Calculated properties

the reactant complex of the gas-phase oxidative addition W(CO)5 + NH3 → WH(NH2)(CO)5, singlet by PBE0-D3(BJ)//ωB97X-D3(BJ) (remark: not checked against measurements) → enthalpy at 298 K relative to the separated reactants -136.9 kJ/mol
the product complex of the gas-phase ligand exchange MoO2F2 + Al(CH3)2Cl → MoO2ClF + Al(CH3)2F, singlet by r2SCAN-D4//ωB97X-D3(BJ) (remark: not checked against measurements) → enthalpy at 298 K relative to the separated reactants -121.6 kJ/mol
reactant complex of the gas-phase abstraction Cu(acac)2 + H → Cu(CH3C(O)CHC(CH2)O)(acac) + H2, triplet; acac: acetylacetonate by ωB97M-V//ωB97X-D3(BJ) (remark: not checked against measurements) → enthalpy at 298 K relative to the separated reactants 0.5 kJ/mol
the product complex of the gas-phase reaction WF6 + Si(OH)2(OSiH3)2 → W(OSi(OH)(OSiH3)2)F5 + HF, singlet; second reactant: a molecular model of a geminal silanol; surface modeled: silica by PBE0-D3(BJ)//ωB97X-D3(BJ) (remark: not checked against measurements) → enthalpy at 298 K relative to the separated reactants -50.8 kJ/mol
pre-reaction complex of the gas-phase insertion TaBr5 + SiF2 → Ta(SiBrF2)Br4, spin singlet by PW6B95-D3(BJ)//ωB97X-D3(BJ) (remark: not checked against measurements) → enthalpy at 298 K relative to the separated reactants -45.2 kJ/mol
product-side complex on the gas-phase ligand-exchange pathway from RuF5 + AlH3 to RuHF4 + AlH2F, quartet state by r2SCAN-D4//ωB97X-D3(BJ) (ωB97X-V for some structures) (remark: not checked against measurements; a structure keeps a stray imaginary mode) → enthalpy at 298 K relative to the separated reactants -388.8 kJ/mol
the reactant complex of the gas-phase protolysis TaBr5 + N2H4 → Ta(NH2NH)Br4 + HBr, singlet by ωB97M-V//ωB97X-D3(BJ) (remark: not checked against measurements) → enthalpy at 298 K relative to the separated reactants -125.3 kJ/mol
prereaction adduct in the vapor-phase silylation TaBr5 + Si2H6 → Ta(SiH3)Br4 + SiH3Br, spin singlet by PW6B95-D3(BJ)//ωB97X-D3(BJ) (remark: not checked against measurements) → enthalpy at 298 K relative to the separated reactants -27.6 kJ/mol
product-side complex on the gas-phase ligand-exchange pathway from VOCl3 + AlH3 to VH(O)Cl2 + AlH2Cl, spin singlet by ωB97M-V//ωB97X-D3(BJ) (remark: not checked against measurements) → enthalpy at 298 K relative to the separated reactants -173.6 kJ/mol
pre-reactive complex for gas-phase ligand exchange between PtF6 and Al(CH3)3 to form Pt(CH3)F5 and Al(CH3)2F, S = 1 by ωB97M-V//ωB97X-D3(BJ) (remark: not checked against measurements; strong spin-orbit coupling is left out) → enthalpy at 298 K relative to the separated reactants -479.0 kJ/mol
intermediate in the gas-phase formation of RhH(SiH3)Cl(CO)2 from RhCl(CO)2 and SiH4 via oxidative addition, total spin 0, having both the existing and the new bonds by r2SCAN-D4//ωB97X-D3(BJ) (remark: not checked against measurements) → enthalpy at 298 K relative to the separated reactants -75.6 kJ/mol
the reactant complex of the gas-phase protolysis Rh(C2H4)2Cp + HCl → Rh(C2H4)2Cl + CpH, singlet by ωB97M-V//ωB97X-D3(BJ) (remark: not checked against measurements) → enthalpy at 298 K relative to the separated reactants -29.4 kJ/mol